First-principles data

low-k organosilicate glass (SiCOH) with a 1:3 CH3:Si ratio (Si30C10O55H30 supercell), reaction Si-CH3 + H2S → Si-SH + CH4 of one molecule with one Si-CH3 bond, attack on Si bonded to 3 O and 1 C, cleaving one typical 1.84 Å bond to C that carries 3 H and 1 Si, at 107°, 113° and 114° to that bond
functional: r2SCAN on r2SCAN+rVV10 geometries
remark: the same calculation in r2SCAN+rVV10 missed its lab check on reaction energies; the glass is a bond-switching model
reaction energy ΔE (from the isolated molecule and bare glass, byproduct released as gas, negative if favorable): -0.57 eV

AlIr in Pm-3m, No. 221, vacancy-mediated Nb diffusion, Ir-site substitutional–vacancy pair, vacancy also on the Ir site
functional: PBEsol on r2SCAN geometries
remark: not checked against measurements; an upper bound; activation energies built on it missed their lab check
migration barrier in all three dimensions: 4.76 eV
energy of the highest solute–vacancy exchange transition state above the lowest-energy solute–vacancy pair: 3.15 eV